DFT results

We ran DFT-PBE on β-iron monoboride (spin polarisation off) (remark: doubtful: it includes the strain energy of another functional's geometry) and found that its energy relative to the ferromagnetic start is 117.7 meV per Fe atom. We ran DFT (LDA) on α-ferric oxide (alternating spin-up and spin-down (10$\bar{1}$0) planes) (remark: doubtful: it includes the strain energy of another functional's geometry) and found that its energy relative to the ferromagnetic start is -395.3 meV per Fe atom. When FePd (iron palladium) in No. 166 (alternating spin-up and spin-down (10$\bar{1}$1) planes) is calculated with DFT-PBE (remark: doubtful: it includes the strain energy of another functional's geometry), the energy relative to the ferromagnetic start is 152.9 meV per Fe atom. When SrFe$_2$P$_4$O$_{14}$ in No. 2 (alternating spin-up and spin-down (001) planes) is calculated with DFT-r2SCAN (remark: doubtful: it includes the strain energy of another functional's geometry), the energy relative to the ferromagnetic start is -22.03 meV per Fe atom. When FeSb in P63/mmc (no spin) is calculated with DFT (LDA) (remark: doubtful: it includes the strain energy of another functional's geometry), the energy relative to the ferromagnetic start is 54.25 meV per Fe atom. We ran revPBE on hexagonal Fe$_3$Sn (alternating spin-up and spin-down (0001) planes) (remark: doubtful: it includes the strain energy of another functional's geometry) and found that its energy relative to the ferromagnetic start is 181.1 meV per Fe atom. When BaFeO$_3$ in No. 221 (spin polarisation off) is calculated with WC (remark: doubtful: it includes the strain energy of another functional's geometry), the energy relative to the ferromagnetic start is 899.4 meV per Fe atom. When LiFeP$_2$O$_7$ (lithium iron(III) pyrophosphate) in No. 4 (spin polarisation off) is calculated with DFT-PBE (remark: doubtful), the energy relative to the ferromagnetic start is 1195 meV per Fe atom. When Fe2C in Pnnm (spins alternating (001) planes) is calculated with MS2 (remark: doubtful: it includes the strain energy of another functional's geometry), the energy relative to the ferromagnetic start is 79.10 meV per Fe atom. We ran DFT-r2SCAN on Pb2FeNbO6 in Pmm2 (spins alternating (010) planes) (remark: doubtful: it includes the strain energy of another functional's geometry) and found that its energy relative to the ferromagnetic start is -126.4 meV per Fe atom. When cubic perovskite SrFeO3 in Pm-3m (spins alternating (111) planes) is calculated with DFT-PBEsol (remark: doubtful), the energy relative to the ferromagnetic start is 291.2 meV per Fe atom. When ScBiFe2O6 in R3 (spins alternating (0001) planes) is calculated with DFT-PBEsol (remark: doubtful), the energy relative to the ferromagnetic start is -224.4 meV per Fe atom. When BaPbFeBiO$_6$ in No. 216 (alternating spin-up and spin-down (111) planes) is calculated with DFT-PBE (remark: doubtful: it includes the strain energy of another functional's geometry), the energy relative to the ferromagnetic start is -237.4 meV per Fe atom. When BaSrFe$_4$Se$_6$ in No. 38 (spin polarisation off) is calculated with DFT-PBE (remark: doubtful), the energy relative to the ferromagnetic start is 120.6 meV per Fe atom. When Ba$_2$FeTaO$_6$ (barium iron tantalate) in No. 123 (spin polarisation off) is calculated with DFT-PBE, the energy relative to the ferromagnetic start is 1127 meV per Fe atom. We ran DFT (LDA) on SrFeO2 in P4/mmm (no spin) (remark: doubtful) and found that its energy relative to the ferromagnetic start is 379.0 meV per Fe atom. When L12 Fe$_3$Pd in No. 221 (spin polarisation off) is calculated with DFT-PBEsol (remark: doubtful), the energy relative to the ferromagnetic start is 215.6 meV per Fe atom. We ran DFT-PBE on CaHfFe$_4$ in No. 187 (spin polarisation off) (remark: doubtful) and found that its energy relative to the ferromagnetic start is 228.8 meV per Fe atom. We ran DFT-PBEsol on FeNbO2Se2 in P2/m (no spin) (remark: doubtful: it includes the strain energy of another functional's geometry) and found that its energy relative to the ferromagnetic start is 33.25 meV per Fe atom. When Na2FeCdAs2 in P-4m2 (no spin) is calculated with DFT-r2SCAN (remark: doubtful: it includes the strain energy of another functional's geometry), the energy relative to the ferromagnetic start is 1685 meV per Fe atom.